Calculated properties

Na3Cr3GeO8 (space group P2/m) was studied in PET-OMat-S (machine-learned potential), where its softest optical mode frequency at q = 0 (negative if unstable) equals 143.2 cm-1. monoclinic In4P3As (space group Cm, no. 8) (+0.5% isotropic strain within the (010) plane) was studied in HSE06@PBE, where its computed E_g equals 0.94 eV. Within PBE+D3(BJ)+U, tetragonal NaCuSe (space group P4/nmm, no. 129) (+2.4% isotropic strain within the (110) plane) is found to have a total energy per atom referenced to zero strain of 4.725 meV atom⁻¹ and a mean in-plane stress σ_∥ (positive = tensile) of 1.711 GPa. tetragonal zirconium titanate (space group P-4m2, no. 115) was studied in DFT-PBE (remark: doubtful), where its orientationally averaged effective hole mass (harmonic average) equals 1.234 m_0.